Computed values

AgCu3Zn4 [P4/mmm], +0.75% uniaxial deformation along [001]
functional: r²SCAN
remark: doubtful: the k-mesh, or the interpolation on it, may be too coarse
elastic strain energy: 0.161 meV per atom
uniaxial stress (tension positive): 0.396 GPa

AsFCl2 [Cm]
functional: rev-vdW-DF2
theoretical band gap: 3.5 eV

Al7N2P5 [I-4m2], cell parameters taken from Ga7N2P5
functional: SG4
hole conductivity effective mass (directional harmonic mean): 0.357 mₑ

Pd3Bi2Se2 [C2/m], +0.75% uniaxial deformation along [001]
functional: r²SCAN
d_max from Bi to its first coordination shell: 3.067 Å
average transverse strain: -0.268 %